Simulation summary

RPBE on r²SCAN geometries run on RuSi (space group Pm3̄m, No. 221), interstitial Pt (Ptᵢ) (remark: not checked against measurements; it pushes an atom of Si off its site) finished: solution energy of Pt relative to bulk Pt = 7.07 eV
r²SCAN on r²SCAN+rVV10 geometries run on Na₂Si₂O₅ with an amorphous structure, reaction Na-O + HF → Na-F + H-O of one molecule with one Na-O bond, typical-bond average, N = 3 (remark: the same calculation in r2SCAN+rVV10 missed its lab check on reaction energies; a learned potential made the glass; the search is unsure in glasses with a metal; many such bonds gave no path; at some sites the attacked bond doesn't fully break) finished: E(product) − E(empty glass) − E(free molecule) = -0.82 eV
r²SCAN run on zircon-type O₄SiZr, Y atom occupying a Zr lattice site next to a vacancy on the O sublattice (Y_Zr–V_O), charge +1, atom: O with 2 Si at 1.65 to 1.75 Å and 1 Zr at 2.33 Å, 4.2 Å from the defect finished: ground-state q_Bader(O) = -1.61 e, Δq_Bader(O) relative to the pristine bulk = -0.13 e
r²SCAN+rVV10 run on amorphous SiO2 with 4.1 F per nm², C atom (bonded to 2 H, N and C; one of 4 alike) of intact adsorbed Hf(NEtMe)4, coverage 0.69 per nm² (remark: one small patch, and a learned potential made the glass; the surface is metastable, as it has a lower form) finished: minimum C–H bond length = 1.09 angstrom, distance from C to its farthest bonded H neighbor = 1.10 angstrom, C–N bond length = 1.46 angstrom, d_C-C = 1.53 angstrom, vertical distance above the highest heavy atom of the adsorbate-free surface = 4.4 angstrom
rev-vdW-DF2 run on surface reaction CH₃O_ads → HCHO_ads + H_ads on HfN(100), Hf/N termination (remark: this method missed its lab check) finished: energy barrier for the surface reaction from the adsorbed initial state = 1.43 eV
LAK on r²SCAN geometries run on SrTiO₃ in the cubic Pm-3m structure with 12.5% of the Ti atoms replaced by W (2.1×10²¹ cm⁻³), periodic dopants in the neutral charge state, lattice vectors of the r2SCAN-relaxed undoped host, spin-orbit effects omitted (remark: not checked against measurements) finished: change in VBM energy due to doping, with the host atom cores as reference = -0.241 eV, Bloch character retained by the valence band edge = 99 %, W character of the VBM = 0.0 %, doping-induced conduction band edge shift (aligned at the host cores) = -0.177 eV, conduction-band-edge spectral weight after doping = 70 %, W character at the bottom of the conduction band = 29 %
r²SCAN ΔSCF on r²SCAN+rVV10 geometries run on clean β-Si₃N₄(0001) slab, surface Si atom (bonded to 3 N, and to F of the adsorbate; 0.2 Å below the adsorbate-free surface's top heavy atom; one of 2 alike) beside reacted F2 (split into 2 × F (on Si)), surface coverage 0.67 nm⁻² (remark: its lab check passed, but had no case like this; the surface is metastable, as it has a lower form; other products may be lower) finished: Si 2p3/2 binding energy (referenced to the vacuum level of the adsorbate-free surface, calibrated to one measured line) = 106.89 eV, ΔBE(Si 2p3/2) vs. the substrate peak = 0.09 eV, Si 2p3/2 initial-state shift vs. the substrate line = 0.27 eV, relaxation contribution to the Si 2p3/2 chemical shift with respect to the substrate peak = -0.18 eV
RPBE//r²SCAN+rVV10 run on HBr-covered hexagonal La₂O₃(0001) (3.3 HBr per nm², starting from the bare surface), removal of one surface atom as LaBr3(g), 1.20 nm² supercell (remark: not checked against measurements; a rebuilt layer, which a real surface needn't reach; an upper bound) finished: lowest-energy removal cost among the sites examined, any ligands taken off the surface = 5.35 eV
r²SCAN run on P substituting for Sc at the coincidence interface of Al3Sc(111) with Ru(0001), substituting on the most open Sc site, one solute atom per 0.87 nm², matched at 3:13 surface cells, rotated by 16.1°, Ru strained by 2.7% and 2.7% (remark: not checked against measurements; an idealized interface, with no sites tried inside the Ru; the solute relaxes over 1 Å off that site) finished: segregation energy from substitutional solution in the Al₃Sc bulk (negative when the solute is bound) = -0.68 eV
r²SCAN run on zinc-blende GaSb, S atom occupying a Sb lattice site (S_Sb), net charge +1 e (remark: such values missed their lab check, which had only other elements; one k-point can split like atoms by about 0.3 eV) finished: Ga 2p binding-energy shift from the defect-free crystal in the initial-state approximation (average of 2 atoms 2.5 Å from the defect center) = 0.76 eV, Ga 2p binding-energy shift from the defect-free crystal in the initial-state approximation (average of 2 atoms 2.6 Å from the defect center) = 0.76 eV, Sb 3d binding-energy shift from the defect-free crystal in the initial-state approximation (average of 11 atoms 4.3 Å from the defect center) = 0.22 eV
r²SCAN run on RhSi (space group Pnma, No. 62), Gaᵢ diffusion, lattice parameters b < a < c finished: gallium Bader net charge in the minimum-energy state = 0.51 e, magnetic moment of Ga in the lowest-energy state = 0 Bohr magnetons, defect relaxation volume in the ground state = 16.9 Å3, shortest Ga-Si distance in the lowest-energy state = 2.35 angstrom, shortest Ga-Rh distance in the lowest-energy state = 2.40 angstrom
r²SCAN on r²SCAN+rVV10 geometries run on clean monoclinic HfO₂(1̄11) slab, surface O atom (bonded to 3 Hf, and to Si of the adsorbate; 0.5 Å below the adsorbate-free surface's top heavy atom) beside intact adsorbed SiH(NMe2)3, surface coverage 0.76 nm⁻² finished: Bader atomic charge q(O) in the electronic ground state = -1.48 e, final-state partial charge on O from Bader analysis, including the charge of the core hole = -0.90 e
HSE06 run on C (space group Fd3̄m, No. 227), substitutional S impurity (S_C), net spin moment: 0 μB for charge +2, 1 μB for charge +1 finished: ΔQ (+2/+1) = 0.95 amu^½ Å, largest shift in atomic position between the relaxed +2 and +1 charge states = 0.15 angstrom
GGA-PBEsol run on diffusion of the interstitial O along the coincidence interface of NiAl(110) with O-terminated α-quartz SiO2(0001), commensurate 15:8 interface supercell, rotated 30°, SiO₂ strained 2.9%/0.8% (remark: the same calculation in r2SCAN missed its lab check; an idealized interface; some host atoms leave their sites in the lowest form) finished: defect segregation energy, E_seg, from the NiAl bulk to the boundary (negative for attraction) = -2.94 eV
r²SCAN run on cubic O₃Sc₂ (space group Ia3̄, No. 206), Br atom occupying an O lattice site (Br_O) finished: d_min(Br–Sc), q = -1 = 2.43 angstrom, displacement of Br from the lattice site in charge state -1 = 0.34 angstrom
r²SCAN ΔSCF on r²SCAN+rVV10 geometries run on AlN(10-10), with one F on each top Al and one H on each top N, Cl atom (bonded to Al of the surface; accepting an H bond from N) of reacted BCl3 (split into BCl2F (with F from the slab, with no bond to the surface) and Cl (on Al)), surface coverage 1.08 nm⁻² (remark: not checked against measurements; other products may be lower) finished: Cl 2p3/2 binding energy shift relative to Cl bonded to B in gas-phase BCl₃ = -1.76 eV, initial-state contribution to the chlorine 2p3/2 chemical shift from chlorine bonded to boron in BCl₃ vapour = -0.39 eV, final-state component ΔE_final of the Cl 2p3/2 shift from Cl bonded to B in BCl₃ gas = -1.37 eV